Simulation summary

silver (100) (Fm-3m) deposited on cadmium selenide (10-10) (P63mc), fit 4 by r2SCAN+rVV10 → minimum interfacial distance 2.61 angstrom, interfacial dipole shift -0.568 eV
copper germanide (100) (Pmmn) deposited on zirconium monotelluride (10-11) (P-6m2) by r2SCAN+rVV10 → minimum interfacial distance 2.68 angstrom, contact potential difference Φ(Cu3Ge) − Φ(ZrTe) 1.62 eV
lead (111) (Fm-3m) deposited on RbSmO2 (0001) (R-3m) by r2SCAN+rVV10 → minimum interfacial distance 3.99 angstrom, interfacial dipole shift 2.01 eV
calcium orthovanadate (100) (C2/m) deposited on silica (10-10) (P3221) by r2SCAN+rVV10 → minimum interfacial distance 1.62 angstrom
gold (100) (Fm-3m) deposited on KAs (001) (P212121) by r2SCAN+rVV10 → minimum interfacial distance 2.60 angstrom, interfacial dipole shift 4.03 eV
aluminum arsenide (100) (F-43m) deposited on silica (110) (I-42d) by r2SCAN+rVV10 → minimum interfacial distance 1.75 angstrom, interfacial dipole shift -0.719 eV
gold (100) (Fm-3m) deposited on thorium(IV) phosphide (100) (I-43d) by r2SCAN+rVV10 → minimum interfacial distance 2.38 angstrom, interfacial dipole shift 1.87 eV
copper(II) sulfide (0001) (P63/mmc) deposited on zirconium diselenide (0001) (P-3m1) by r2SCAN+rVV10 → minimum interfacial distance 2.45 angstrom